DFT results

formula & space group & method & ΔE$_{hull}$ [meV atom⁻¹] & ρ [g/cm^3] \\
\hline
TiSc$_2$CoO$_6$ & R3, rhombohedral & r²SCAN+U & 22 & 4.41 \\